La₁₂Ni₆Sb (Im3̄)
functional: r2SCAN meta-GGA
N(EF): 1.18 per eV per atom

SrLaAgSi3 (Fmmm)
functional: r2SCAN meta-GGA
ε2 at 3 eV excluding the intraband (Drude) term: 15
ε2 at 5 eV excluding the intraband (Drude) term: 8.0

NaMn(SCN)3·3H2O (P-3)
functional: r2SCAN+rVV10
average QTAIM atomic volume of Na: 8.2 Å³
average QTAIM atomic volume of Mn: 10.9 Å³
average QTAIM atomic volume of C: 11.0 Å³
average QTAIM atomic volume of O: 19.5 Å³
average QTAIM atomic volume of N: 19.1 Å³
average QTAIM atomic volume of H: 2.4 Å³

PbMn₂Br₆ (C2/m)
functional: r2SCAN+U+rVV10
electric field gradient (EFG) Vzz at lead nuclei: -7.74 ×10²¹ V/m²
lead electric field gradient (EFG) asymmetry parameter: 0.99
electric field gradient (EFG) Vzz at manganese nuclei: 0.92 ×10²¹ V/m²
manganese electric field gradient (EFG) asymmetry parameter: 0.79
Mn quadrupolar coupling constant CQ (absolute value): 7.35 MHz
highest zero-field quadrupole resonance frequency of the Mn nuclei: 2.01 MHz

Sr₂Ag₃Au (Cm)
functional: r2SCAN meta-GGA
volume-normalized absorption cross section of a small nanosphere in water (400–700 nm): 31 μm²/μm³
volume-normalized absorption cross section of a small nanosphere in water (700–1350 nm): 7.9 μm²/μm³

MgPd₃Sn₂ (C2/m)
functional: r2SCAN meta-GGA
shortest Pd–Sn bond length: 2.59 angstrom
shortest Mg–Pd bond length: 2.66 angstrom

TmSnGe (Cmcm)
functional: r2SCAN meta-GGA
volume-normalized absorption cross section of a small nanosphere in water (400–700 nm): 15 μm²/μm³
volume-normalized absorption cross section of a small nanosphere in water (700–1350 nm): 5.3 μm²/μm³

Nd₃Ni₂Sn₇ (Cmmm)
functional: r2SCAN meta-GGA
lightness (L*): 80
CIELAB a*: 2
CIELAB b*: 0.00
CIELAB chroma: 2

TiMoIr₆ (P6̄m2)
functional: r2SCAN meta-GGA
intensity reflection coefficient at 450 nm: 65 %
intensity reflection coefficient at 550 nm: 62 %
intensity reflection coefficient at 633 nm: 60 %
intensity reflection coefficient at 650 nm: 60 %

PaNpPu2S4 (P2/m)
functional: r2SCAN meta-GGA
theoretical Eg^SOC: 0.00 eV

Fe2Pd6B (Fm-3m)
functional: r2SCAN meta-GGA
shortest Pd–B bond length: 2.04 angstrom
shortest Fe–Pd bond length: 2.81 angstrom

LaNi2Au3 (Imm2)
functional: r2SCAN meta-GGA
cell volume per atom: 17.5 Å³/atom

pyrite-type palladium diarsenide
functional: r2SCAN meta-GGA
plasma frequency: 2.00 eV
root mean square (RMS) electron velocity on the Fermi surface: 4.36 ×10⁵ m/s
resistivity–mean free path product (ρλ): 59.3 ×10⁻¹⁶ Ω m²

Rb₂CuVCl₆ (P3̄m1)
functional: HSE06 hybrid DFT
maximum absolute local magnetic moment on V (atomic-sphere integration): 1.77 μ_B

Ti3TaNb (C2/m)
functional: r2SCAN meta-GGA
Nb quadrupolar coupling constant CQ (absolute value): 37.7 MHz
highest zero-field quadrupole resonance frequency of the Nb nuclei: 6.17 MHz

Rb₂UPuSe₆ (Fm3̄m)
functional: r2SCAN+rVV10
volume-normalized absorption cross section of a small nanosphere in water (400–700 nm): 13 μm²/μm³
volume-normalized absorption cross section of a small nanosphere in water (700–1350 nm): 7.2 μm²/μm³